Calculated properties

| compound | case | method | remark | result |
|---|---|---|---|---|
| Si at the fcc Cu Σ13 (510)[001] symmetric tilt boundary | 1 solute atom per 0.98 nm² | RPBE | only its sign in r2SCAN was checked against measurements | Rice-Wang change in the work of separation per solute atom (negative if embrittling) (solute left where the cleavage finds it) 0.06 eV |
| Ir at the Σ19 (116)[1-10] symmetric tilt grain boundary in bcc Mo | one solute atom per 0.61 nm² | RPBE | only its sign in r2SCAN was checked against measurements | Rice-Wang change in the work of separation per solute atom (negative if embrittling) (solute left where the cleavage finds it) 0.31 eV |
| grain-boundary Si in bcc Ta, S3 (111)[11̄0] symmetric tilt boundary | 1 solute atom per 0.76 nm² | DFT-PBEsol | only its sign in r2SCAN was checked against measurements | Rice-Wang change in the work of separation per solute atom (negative if embrittling) (solute left where the cleavage finds it) 0.38 eV |
| carbon interstitial at the coincident-site interface joining the tetragonal polymorph of WSi₂(110) to the N-terminated TiN(111) face | Γ = 1/0.71 atoms/nm², 4:9 interface supercell, twisted by 0.2°, TiN lattice strained 1.2% and 0.4% | DFT-r2SCAN | this method missed its lab check; an idealized interface, with no sites tried inside the TiN; the fracture surfaces are metastable | Rice-Wang change in the work of separation per solute atom (negative if embrittling) (solute on the WSi2 fracture surface) -0.66 eV; change in the work of separation per area (solute on the WSi2 fracture surface) -0.15 J/m² |
| Cu substituting for Co at the coincidence interface of Si-terminated CoSi2(111) with bcc Ta(110) | Γ = 1/1.22 atoms/nm², 5:8 interface supercell, twisted by 24.7°, Ta lattice strained 0.5% and -1.5% | DFT-r2SCAN | this method missed its lab check; an idealized interface, with no sites tried inside the Ta; the conductor would break within itself first | Rice-Wang change in the work of separation per solute atom (negative if embrittling) (solute on the CoSi2 fracture surface) -0.63 eV; change in the work of separation per area (solute on the CoSi2 fracture surface) -0.08 J/m² |
| molybdenum at the coincidence-lattice interface of iridium (111) with the tantalum-terminated (0001) face of WC-type TaN | Γ = 1/1.02 atoms/nm², 16:13 interface supercell, twisted by 13.9°, TaN lattice strained 2.7% and 2.7% | RPBE | the same calculation in r2SCAN missed its lab check; an idealized interface, with no sites tried inside the TaN; the conductor would break within itself first | Rice-Wang change in the work of separation per solute atom (negative if embrittling) (solute on the TaN fracture surface) 1.59 eV |
| Sn at the coincidence interface of Rh(111) with Ta-terminated WC-type TaN(0001) | one solute atom per 1.00 nm², matched at 16:13 surface cells, rotated by 13.9°, TaN strained by 1.5% and 1.5% | DFT-r2SCAN | this method missed its lab check; an idealized interface, with no sites tried inside the TaN; the host has moments that may be an artifact; the conductor would break within itself first | Rice-Wang change in the work of separation per solute atom (negative if embrittling) (solute on the Rh fracture surface) -1.20 eV; change in the work of separation per area (solute on the Rh fracture surface) -0.19 J/m² |
| Al₃Sc (L12, Cu3Au structure type), Σ5 (310)[001] symmetric tilt GB, Ag on Al site | 1 solute atom per 1.06 nm² | DFT-r2SCAN | not checked against measurements | Rice-Wang change in the work of separation per solute atom (negative if embrittling) (solute left where the cleavage finds it) 0.48 eV; change in the work of separation per area (solute left where the cleavage finds it) 0.07 J/m²; free-surface segregation energy from a substitutional site in bulk Al3Sc (negative if bound) (solute left where the cleavage finds it) -0.07 eV |
| Co substituting for Al at the Σ5 (210)[001] symmetric tilt grain boundary in CsCl-type NiAl | one solute atom per 0.73 nm² | DFT-r2SCAN | not checked against measurements; the host has moments that may be an artifact | Rice-Wang change in the work of separation per solute atom (negative if embrittling) (solute left where the cleavage finds it) 0.52 eV; change in the work of separation per area (solute left where the cleavage finds it) 0.11 J/m²; free-surface segregation energy from a substitutional site in bulk NiAl (negative if bound) (solute left where the cleavage finds it) 0.22 eV |
| gold at the coincidence-lattice interface of molybdenum (110) with the nitrogen-terminated (111) face of TiN | Γ = 1/0.98 atoms/nm², 14:13 interface supercell, twisted by 0.8°, TiN lattice strained 0.2% and -2.7% | RPBE | the same calculation in r2SCAN missed its lab check; an idealized interface, with no sites tried inside the TiN; the fracture surfaces are metastable | Rice-Wang change in the work of separation per solute atom (negative if embrittling) (solute on the Mo fracture surface) -1.64 eV |
| Sb substituting for Si at the coincidence interface of Si-terminated NiSi2(111) with Ti-terminated TiN(111) | one solute atom per 0.88 nm², matched at 7:12 surface cells, rotated by 10.9°, TiN strained by -2.8% and -2.8% | RPBE | the same calculation in r2SCAN missed its lab check; an idealized interface, with no sites tried inside the TiN; the conductor would break within itself first | Rice-Wang change in the work of separation per solute atom (negative if embrittling) (solute on the TiN fracture surface) -2.23 eV |
| P-for-Sc substitution at the coincidence-type interphase boundary between (111)-oriented Al₃Sc and (0001)-oriented Ru | Γ = 1/0.87 atoms/nm², 3:13 interface supercell, twisted by 16.1°, Ru lattice strained 2.7% and 2.7% | RPBE | the same calculation in r2SCAN missed its lab check; an idealized interface, with no sites tried inside the Ru; the conductor would break within itself first | Rice-Wang change in the work of separation per solute atom (negative if embrittling) (solute on the Ru fracture surface) -0.57 eV |